When tetragonal Zn3IrSc4 (P4/mmm) is calculated with r²SCAN+rVV10+SOC, the average DOS within approximately ±0.4 eV of the Fermi level is 0.560 states/eV per atom.
When LaPdMnGe2 (I-4m2) is calculated with HISS, the calculated E_gap is 0.0 eV.